DFT results

crystal; case; method; remark; C_Q(¹¹⁵In) [MHz]; asymmetry parameter η of the electric field gradient tensor
amorphous 4:1:1 indium-gallium-zinc oxide; "In atom (bonded to 5 O and 1 H; to 5 O without the defect; 2.07 Å from the defect) at an O vacancy holding one H (charge -1; as H on metal; the missing O was bonded to 3 In and 1 Zn; nearest metals Zn at 1.6 Å, In at 2.1 Å, In at 2.2 Å, In at 3.6 Å and In at 3.7 Å)"; DFT (r2SCAN); "such values missed their lab check, which had only other elements; a learned potential made the glass; it may ionize in a larger cell; metals trap two of the electrons, and in HSE06 such forms are almost never as stable as charge +1; includes a lasting rearrangement of the glass"; 230; 0.67